Computed values

Crystal	Symmetry	System	Theory	Remark	Result
RuNi2Cu	R3m	(11-20) surface plane, 3.8 Å slab	r²SCAN	-	mean nearest-neighbor separation 2.371 Å; slab thickness d between the centres of the outermost atoms 2.427 Å; smallest interatomic separation 2.256 Å
Mo3Re2S7Te3	Cm	two-dimensional (2D) nanosheet, thickness of 2 layers	r2SCAN+D3(BJ)	-	mean nearest-neighbor separation 2.437 Å; thickness t measured between outermost atomic centres 10.28 Å; mean interlayer d-spacing 6.599 Å
ScZrZn3	Cmcm	(010) surface plane, 12.7 Å slab	r²SCAN	-	mean nearest-neighbor separation 2.631 Å; slab thickness d between the centres of the outermost atoms 10.59 Å; smallest interatomic separation 2.444 Å
ordered BaSn0.5Ge0.5	Amm2	(010) surface plane, 7.7 Å slab	r²SCAN	-	mean nearest-neighbor separation 3.101 Å; slab thickness d between the centres of the outermost atoms 5.493 Å; smallest interatomic separation 2.751 Å
Ti2NbCN2	I4mm	(110) surface, 8.6 Å film	r²SCAN	-	mean nearest-neighbor separation 2.074 Å; slab thickness d between the centres of the outermost atoms 6.720 Å; smallest interatomic separation 1.981 Å
W2MoVO8	Cmm2	(010) surface plane, 3.4 Å slab	r²SCAN	doubtful	mean nearest-neighbor separation 1.895 Å; slab thickness d between the centres of the outermost atoms 2.605 Å; smallest interatomic separation 1.847 Å
VPdAu	I4mm	(110) surface, 3.9 Å film	PBEsol	-	mean nearest-neighbor separation 2.553 Å; slab thickness d between the centres of the outermost atoms 2.059 Å; smallest interatomic separation 2.492 Å
Cu3Si	-	(0001) film, about 8 Å thick, with Pd for the outermost Cu	PBEsol	-	mean nearest-neighbor separation 2.518 Å; thickness t measured between outermost atomic centres 6.300 Å; nearest-neighbor distance between a substituted site and the rest of the film 2.536 Å
BaCuSb	P63/mmc	(11-20) surface plane, 6.8 Å slab	r²SCAN	-	mean nearest-neighbor separation 2.811 Å; slab thickness d between the centres of the outermost atoms 4.765 Å; smallest interatomic separation 2.503 Å
PdNiF6	R-3	(11-20) surface plane, 4.9 Å slab	HSE06	-	mean nearest-neighbor separation 1.883 Å; slab thickness d between the centres of the outermost atoms 6.097 Å; smallest interatomic separation 1.834 Å
CaBe2N2	I4/mcm	(100) surface, 8.3 Å film	HSE06	-	mean nearest-neighbor separation 1.732 Å; slab thickness d between the centres of the outermost atoms 7.144 Å; smallest interatomic separation 1.507 Å
Hf3ZrTi2S4Se8	P1	-	r2SCAN+D3(BJ)	doubtful: the cell may not be fully relaxed	mean nearest-neighbor separation 2.543 Å